We ran r²SCAN+D3(BJ) on Se6SnTiZr in P3m1 and found that its cell length a is 3.728 angstrom and its length of lattice vector c is 18.39 angstrom. We ran DFT (PBEsol) on CoNiTi2 in Amm2 and found that its DOS within ~0.4 eV of EF is 0.884 states/eV per atom and its maximum zone-centre phonon frequency ω_max of the modelled cell is 285.1 1/cm.